Calculated properties

* YPd6Zn5, thin (010)-oriented layer, t_film ≈ 12 Å, surface ∥ parent {110}_tet, Li replacing the outermost Pd: HSE06 hybrid DFT density of states within about 0.2 eV of the Fermi energy 0.354 states/eV per atom
* monoclinic Al2Nb2C3 (C2/m): r2SCAN meta-GGA density of states within about 0.4 eV of the Fermi energy 0.343 states/eV per atom, VRH shear modulus G 83.14 GPa, E_Hill 218.4 GPa, Poisson's ratio (Voigt–Reuss–Hill average) 0.314, longitudinal sound velocity v_l (polycrystalline) 7.397 km/s, speed of sound (shear waves, polycrystal) 3.854 km/s
* trigonal HfPdIn (P31m), tin substitutional on indium (SnIn), sublattice concentration 1/9: PET-MAD-S 1.6 (machine-learned potential) energy of substitution 0.0 eV
* monoclinic BaTiS4(001) slab (C2/c), d_slab = 13.9 Å: HSE06 hybrid DFT ionization energy 5.8 eV
* Mg2Cd2ZnTe5 (I-4m2): SOGGA11-X calculated largest spacing between adjacent energy levels near the Fermi level 3.748 eV, calculated HOMO-LUMO gap 3.748 eV
* NaCu3ZrSe2S2 (Cmm2): r2SCAN meta-GGA formation energy from the elements -0.9 eV per atom
* PdSnS (P213), (001) surface, 9.2 Å film: HSE06 hybrid DFT ionization energy 5.2 eV
* rhombohedral Cs5AuAs2 (R-3m), zinc substitutional on gold (ZnAu), sublattice concentration 1/4: r2SCAN+rVV10 calculated largest spacing between adjacent energy levels near the Fermi level 0.912 eV, calculated HOMO-LUMO gap 0.000 eV
* monoclinic Cs3KAg2As2 (Pm): MACE-MPA-0 (machine-learned potential) volume per atom 36 Å3/atom
* orthorhombic BaSn2F5I (Pmma), neutral missing iodine atom (VI), relative to the pure elements, supercell of 36 atoms: r2SCAN meta-GGA ΔE_f 3.3 eV
* cubic Cu6InO8 (Fm-3m): r2SCAN meta-GGA density of states within about 0.4 eV of the Fermi energy 0.431 states/eV per atom
* tetragonal Mg3Ge2(101) slab (P4_32_12), d_slab = 9.9 Å: r2SCAN meta-GGA specific surface energy 0.7 J/m²